At the rev-vdW-DF2 level, the band of the Ge-H stretch of GeH bonded to Ge and two Si (one mode per cell) at the reacting site after the step PH3(g) → PH2* + H* (at the two atoms of one dimer (bare Ge and bare Ge)) on Si(001)-2×1 surface without adsorbates (2.4 nm² cell) (remark: the product may have lower forms) shows a harmonic wavenumber of 1985 cm-1.
At the RPBE at r2SCAN's lattice level, a nearest-neighbor $\mathrm{C_{Si}}$–$\mathrm{Ge_{Si}}$ pair in beta-Si$_3$N$_4$ (charge 0, Cs symmetry, local vibrational mode: the highest of 4, mostly of atoms other than the defect's C, in a phonon gap) (remark: its lab check passed, but had no case like this) shows a harmonic wavenumber of 815 cm-1.
According to r2SCAN meta-GGA, interstitial H next to interstitial O in alpha-quartz SiO2 in P3221 (charge 0, C1 symmetry, local vibrational mode: the 2nd highest of 2, a bend or wag of H across its bond to O, in a phonon gap) (remark: its lab check passed, but had no case like this) has a harmonic wavenumber of 990 cm-1 and a harmonic wavenumber (¹⁸O in place of ¹⁶O at the defect's O) of 989 cm-1.
According to r2SCAN meta-GGA, a nearest-neighbor $\mathrm{Be_{Ga}}$–$\mathrm{H_{i}}$ pair in GaN (charge 0, C3v symmetry, local vibrational mode: the 2nd highest of 5, shared by the defect's H and Be, 2-fold degenerate) has a harmonic wavenumber of 825 cm-1, a harmonic wavenumber (from the fewer displacements used to compare functionals) of 827 cm-1 and a harmonic wavenumber (D in place of the defect's H) of 791 cm-1.
According to r2SCAN meta-GGA, a nearest-neighbor $\mathrm{B_{Si}}$–$\mathrm{C_{Si}}$ pair in 4H-SiC (4H polytype, charge +1, C1 symmetry, local vibrational mode: the 4th highest of 5 found about its light atoms, mostly of atoms other than the defect's C and B, in a phonon gap) (remark: its lab check passed, but had no case like this; the structure may be metastable in r2SCAN; the structure changed as it relaxed; further local modes may be missing) has a harmonic wavenumber of 682 cm-1 and a harmonic wavenumber (¹⁰B in place of ¹¹B at the defect's B) of 685 cm-1.
At the r2SCAN+rVV10 level, the band of the bend of SiH bonded to Ge and two Si (2 modes per cell) at the reacting site after the step SiH4(g) → SiH3* + H* (at the two atoms of one dimer (bare Si and bare Si)) on clean Si0.75Ge0.25(001)-2×1 (2.4 nm² cell) (remark: the product may have lower forms) shows a harmonic wavenumber (intensity-weighted mean) of 616 cm-1 and a harmonic wavenumber with D in place of H of 468 cm-1.
At the rev-vdW-DF2 level, the band of the C-C stretch of CH bonded to two C (mixed with the bend of CH bonded to two C; skeletal bend at CH bonded to two C; the 3rd highest in wavenumber of 3 such; one mode per cell) at the reacting site after the step OH* + aniline → NHPh* + H2O on hydroxylated monoclinic HfO$_2$(-111) slab carrying 2.3 bridging and 2.3 terminal OH groups per square nanometer (1.3 nm² cell) (remark: such values missed their lab check in r2SCAN+rVV10; the product may have lower forms) shows a harmonic wavenumber of 1023 cm-1.
At the PBEsol at r2SCAN's lattice level, a nearest-neighbor $\mathrm{N_{O}}$–$\mathrm{H_{i}}$ pair in monoclinic ZrO$_2$ in P2$_1$/c, #14 (charge 0, at a 3-fold site of O, C1 symmetry, local vibrational mode: the 2nd highest of 2, a bend or wag of H across its bond to N) shows a harmonic wavenumber of 832 cm-1.
According to RPBE, a nearest-neighbor $\mathrm{N_{S}}$–$\mathrm{Nb_{Mo}}$ pair in 2H-MoS$_2$ (2H polytype, at the measured lattice, charge 0, Cs symmetry, local vibrational mode: the 2nd highest of 4) has a harmonic wavenumber of 569 cm-1.
According to ωB97X-D3(BJ), gaseous MoOF2⁻ (doublet, anion of: difluorooxomolybdenum) has a harmonic wavenumber (mode 1 of 6 in ascending order) of 156 cm-1, a harmonic wavenumber (mode 2 of 6 in ascending order) of 181 cm-1, a harmonic wavenumber (mode 3 of 6 in ascending order) of 201 cm-1, a harmonic wavenumber (mode 4 of 6 in ascending order) of 555 cm-1, a harmonic wavenumber (mode 5 of 6 in ascending order) of 570 cm-1 and a harmonic wavenumber (mode 6 of 6 in ascending order) of 1026 cm-1.
At the r2SCAN+rVV10 level, the band of the torsion of SH bonded to Ge (one mode per cell) on Ge(100)-(2×1), with one SH and one H on each dimer, and every SH on the same side of the row (1.3 nm² cell) shows a harmonic wavenumber of 313 cm-1 and a harmonic wavenumber with D in place of H of 227 cm-1.
According to r2SCAN+rVV10, the band of the O-H stretch of OH bonded to two In (one mode per cell) at the reacting site before the step O-H* + HfCl4 → O-HfCl3* + HCl on hydroxylated (111) facet of bixbyite-structured In$_2$O$_3$ with 3.4 bridged OH groups/nm² (1.8 nm² cell) (remark: such values missed their lab check in r2SCAN+rVV10) has a harmonic wavenumber of 3801 cm-1, an anharmonic wavenumber (Morse estimate) of 3614 cm-1 and a harmonic wavenumber with D in place of H of 2768 cm-1.
According to r2SCAN+rVV10, the band of the Si-O stretch of O bonded to three Al and Si (mixed with the skeletal bend at Al bonded to six O; symmetric Al-O stretch of O bonded to three Al and Si; one mode per cell) at the reacting site after the step SiMe3(NMe2) → SiMe3* + NMe2* on (0001)-oriented α-Al$_2$O$_3$ with a bare surface (1.4 nm² cell) (remark: such values missed their lab check in r2SCAN+rVV10; the product may have lower forms; less sure, as it couples to atoms that were held) has a harmonic wavenumber of 712 cm-1 and a harmonic wavenumber with D in place of H of 706 cm-1.
At the ωB97X-D3(BJ) level, gaseous HNSi⁺ (doublet, cation of: iminosilylene) shows a harmonic wavenumber (mode 1 of 4 in ascending order) of 415 cm-1, a harmonic wavenumber (mode 2 of 4 in ascending order) of 429 cm-1, a harmonic wavenumber (mode 3 of 4 in ascending order) of 1031 cm-1 and a harmonic wavenumber (mode 4 of 4 in ascending order) of 3574 cm-1.
At the r2SCAN+rVV10 level, the band of the skeletal bend at C bonded to As and three C (mixed with the rock of CH3 bonded to C; the 3rd highest in wavenumber of 3 such; 2 modes per cell) at the reacting site after the step AsH2C(CH3)3(g) → AsHC(CH3)3* + H* (at two bonded surface atoms (bare Al and bare As)) on clean AlAs(110) (1.4 nm² cell) (remark: the product may have lower forms) shows a harmonic wavenumber (intensity-weighted mean) of 389 cm-1 and a harmonic wavenumber with D in place of H of 325 cm-1.
According to PBEsol at r2SCAN's lattice, the point defect $\mathrm{H_{i}}$ in cubic Y$_2$O$_3$ (charge +1, C1 symmetry, local vibrational mode: the 2nd highest of 3, a bend or wag of H across its bond to O) has a harmonic wavenumber of 1033 cm-1.
According to ωB97X-D3(BJ), gaseous HfH2 (name: hafnium dihydride) has a harmonic wavenumber (mode 1 of 3 in ascending order) of 589 cm-1, a harmonic wavenumber (mode 2 of 3 in ascending order) of 1667 cm-1 and a harmonic wavenumber (mode 3 of 3 in ascending order) of 1696 cm-1.
According to ωB97X-D3(BJ), gaseous OsI3 (name: osmium triiodide) has a harmonic wavenumber (mode 1 of 6 in ascending order) of 26 cm-1, a harmonic wavenumber (mode 2 of 6 in ascending order) of 50 cm-1, a harmonic wavenumber (mode 3 of 6 in ascending order) of 51 cm-1, a harmonic wavenumber (mode 4 of 6 in ascending order) of 189 cm-1, a harmonic wavenumber (mode 5 of 6 in ascending order) of 248 cm-1 and a harmonic wavenumber (mode 6 of 6 in ascending order) of 256 cm-1.
At the DFT (PBEsol) level, the band of the antisymmetric Ti-O stretch of O bonded to three Ti (22 modes per cell) on TiN(111), with a full layer of O in the places of the next N (0.9 nm² cell) (remark: such values missed their lab check in r2SCAN+rVV10; an idealized termination; less sure, as it couples to atoms that were held) shows a harmonic wavenumber (intensity-weighted mean) of 403 cm-1.
According to PBEsol at r2SCAN's lattice, C on As's site in zinc-blende GaAs in F-43m (charge -1, Td symmetry, local vibrational mode: the only one, 3-fold degenerate) has a harmonic wavenumber (64-site cell, one k-point) of 557 cm-1.
According to HSE06 at r2SCAN's lattice, a nearest-neighbor $\mathrm{V_{O}}$–$\mathrm{H_{i}}$ pair in InGaZnO$_4$ in P2/m, #10 (Ga and Zn ordered in rows, charge +1, Cs symmetry, local vibrational mode: the 2nd highest of 3) has a harmonic wavenumber (84-site cell, one k-point) of 902 cm-1.
According to RPBE at r2SCAN's lattice, C on O's site next to a vacancy of O in beta-Ga2O3 in C2/m (charge +2, at a 3-fold site of O and a 4-fold site of O, C1 symmetry, local vibrational mode: the only one) (remark: its lab check passed, but had no case like this; the structure may be metastable in r2SCAN; may lie within the host's longitudinal optical band) has a harmonic wavenumber of 819 cm-1.